Crystal & Symmetry & Case & Method & Remark & Result \\
\hline
an adlayer of atomic Al on Rh(111) & - & 1.01 nm² cell & rev-vdW-DF2 & - & Φ at 1.0 adsorbates per nm² 5.01 eV; mean atoms-in-molecules (Bader) net charge per adsorbate at 1.0 per square nanometre 1.19 e; Φ at 7.9 adsorbates per nm² 4.42 eV; mean atoms-in-molecules (Bader) net charge per adsorbate at 7.9 per square nanometre 1.07 e; Φ at 9.9 adsorbates per nm² 4.54 eV; mean atoms-in-molecules (Bader) net charge per adsorbate at 9.9 per square nanometre 1.01 e \\
pseudomorphic Co on Mo(110) & - & 2 monolayers & r2SCAN+rVV10 & - & work function 4.23 eV; minimum interatomic distance between the first monolayer and substrate Mo 2.57 Å; Bader charge q per atom, first atomic layer -0.13 e; unsigned Hirshfeld spin moment per atom in the outermost layer 2.03 Bohr magnetons; top-layer d-band center, ε$_{d}$ − E$_{F}$ -1.74 eV \\
single V atom on a pristine graphene monolayer without a substrate & - & where it lands, in a periodic sheet of 72 atoms & r2SCAN+rVV10 & - & φ on the metal-atom side 3.81 eV \\
CoSi$_{2}$ & Fm$\bar{3}$m, no. 225 & free-standing 0.82 nm thick (111) film, 8 atomic layers, both faces Si-terminated and cut 1.53 Å above the next Si layer & PBEsol on rescaled r2SCAN geometries & this method missed its lab check on elements' work functions & work function 5.67 eV \\
an adlayer of SiCl on Ru(0001) & - & 1.02 nm² cell & rev-vdW-DF2 & at best metastable in rev-vdW-DF2 & Φ at 12.8 adsorbates per nm² 5.15 eV; mean atoms-in-molecules (Bader) net charge per adsorbate at 12.8 per square nanometre 0.39 e \\
coherent epitaxial Zr layer on a one-monolayer-thick MoS$_{2}$ sheet & - & 2 monolayers & r2SCAN+rVV10 & - & work function 4.12 eV; minimum interatomic distance between the first monolayer and substrate S 2.59 Å; unsigned Hirshfeld spin moment per atom in the outermost layer 1.06 Bohr magnetons; top-layer d-band center, ε$_{d}$ − E$_{F}$ 1.48 eV \\
TaP & I41md & free-standing 1.14 nm thick (001) film, 8 atomic layers, unlike faces with the top one Ta-terminated & r²SCAN & this method missed its lab check on elements' work functions; magnetic here, unlike the bulk, perhaps spuriously & average work function of the top and bottom surfaces 4.73 eV \\
initially unpassivated tungsten (110) surface with chlorine adsorbed to an areal density of 10.6 atoms/nm² & - & 0.85 nm² cell & r2SCAN+rVV10 & this method missed its lab check on level shifts & work function 5.08 eV; work function change relative to the unmodified surface 0.14 eV \\
an adlayer of atomic P on Ru/Si-terminated CsCl-type RuSi(110) & - & 0.97 nm² cell & rev-vdW-DF2 & lies above a mixture of thinner and denser layers in rev-vdW-DF2 & Φ at 12.3 adsorbates per nm² 4.73 eV; mean atoms-in-molecules (Bader) net charge per adsorbate at 12.3 per square nanometre -0.23 e \\
CoSi & P2$_{1}$3, no. 198 & free-standing 0.42 nm diameter [110] nanowire, 8 atoms per repeat, as Co4Si4 & RPBE on rescaled r2SCAN geometries & this method missed its lab check on elements' work functions; partly reconstructed from the ideal cut; counted from a Fermi level inside its gap & work function 4.36 eV \\
Mo & Im-3m & free-standing 0.89 nm thick (110) film, 4 atomic layers & RPBE on rescaled r2SCAN geometries & this method missed its lab check on elements' work functions & work function 4.46 eV \\
layer of adsorbed Al(CH$_{3}$) on the Al-terminated γ-TiAl(110) slab & - & 1.37 nm² cell & rev-vdW-DF2 & - & Φ at 0.7 adsorbates per nm² 4.21 eV; mean atoms-in-molecules (Bader) net charge per adsorbate at 0.7 per square nanometre -0.11 e; Φ at 4.4 adsorbates per nm² 4.02 eV; mean atoms-in-molecules (Bader) net charge per adsorbate at 4.4 per square nanometre -0.15 e; Φ at 5.8 adsorbates per nm² 4.14 eV; Φ at 7.3 adsorbates per nm² 4.22 eV \\